When a free-standing 2D crystal of NbReSe4 is calculated with GGA-PBEsol, the electron affinity is 4.08 eV.
We ran r²SCAN+SOC on rubidium lead trichloride (RbPbCl3) (R-3c, No. 167) and found that its hole mass (harmonic mean over directions) is 0.297 m_e.
We ran r²SCAN on Ta2Nb7 (C2/m) (at 4 GPa) and found that its density is 10.58 g/cm³, its mean distance to the nearest neighbour is 2.810 Å, its shortest distance from Nb to its first shell of neighbours is 2.796 Å, its longest distance from Nb to its first shell of neighbours is 3.333 Å and its change in volume is -2.107 %.
When AsBaFHg (P4/nmm, No. 129) is calculated with GGA-PBEsol, the volume is 22.7 Å³/atom.
When KCdCO3H (P-6m2, No. 187) is calculated with SevenNet-l3i5+D3(BJ) (machine-learned potential) (remark: without LO-TO splitting), the highest zone-center phonon frequency is 1429 cm-1.
We ran EAM (force field) on Co3Ni3Pd2 (P3m1, No. 156) and found that its volume is 12.2 Å³/atom.
We ran vdW-DF-cx on MgS (F-43m) (remark: doubtful: it includes the strain energy of another functional's geometry) and found that its formation energy is -1.54 eV/atom. When MgS (Fm-3m) is measured, the formation enthalpy is -346 kJ/mol, or -1.793 eV/atom (298.15 K).
We ran r²SCAN on body-centered cubic aluminum and found that its density of states within about 0.2 eV of the Fermi level is 0.385 states/eV per atom and its mean Fermi velocity is 16.67 10⁵ m/s.